{"formula": "PrCrO₄", "sg": "I4₁/amd", "xc": "PBEsol+SOC", "net magnetic moment [μB per atom]": 0.5}
{"formula": "(001)-oriented Mg₄VO₅ surface", "sg": "I4/m", "case": "4.2 Å film", "xc": "HSE06", "remark": "not the ground state", "net magnetic moment [μB per atom]": 0.3}
{"formula": "(110)-oriented TaFe surface", "sg": "Pm3̄m", "case": "4.3 Å film", "xc": "LDA", "net magnetic moment [μB per atom]": 0.0}
{"formula": "Rh₄NiZn", "case": "(100) thin film, about 13 Å thick (on the ordered crystal's own axes), with Co for the outermost Ni", "xc": "PBEsol", "net magnetic moment [μB per atom]": 0.1}
{"formula": "Co5NiGa6", "sg": "Cmmm", "xc": "WC", "net magnetic moment [μB per atom]": 0.1}
{"formula": "Cu₂InFeSe₄", "sg": "I4̄2m", "xc": "r²SCAN", "net magnetic moment [μB per atom]": 0.6}
{"formula": "(010)-oriented Fe₂Pd₆Au surface", "sg": "Fmmm", "case": "11.4 Å film", "xc": "HSE06", "remark": "doubtful: the cells may be in different spin or electronic states, so their differences needn't come from the stated change", "net magnetic moment [μB per atom]": 1.0}
{"formula": "(110)-oriented Fe₂Si surface", "sg": "P4/mmm", "case": "7.8 Å film", "xc": "PBEsol", "net magnetic moment [μB per atom]": 1.0}
{"formula": "Hf₆MnVN₂", "sg": "Amm2", "xc": "BEEF-vdW", "net magnetic moment [μB per atom]": 0.5}
{"formula": "BaMnAs2O8", "sg": "C2/m", "case": "(110) surface, 8.9 Å film", "xc": "HSE06", "remark": "not the ground state", "net magnetic moment [μB per atom]": 0.2}
{"formula": "Fe₅Si", "sg": "P2/m", "xc": "r²SCAN", "net magnetic moment [μB per atom]": 1.9}
{"formula": "(101̄0)-oriented AuCrTe₂ surface", "sg": "R3̄m", "case": "10.3 Å film", "xc": "r²SCAN", "net magnetic moment [μB per atom]": 0.8}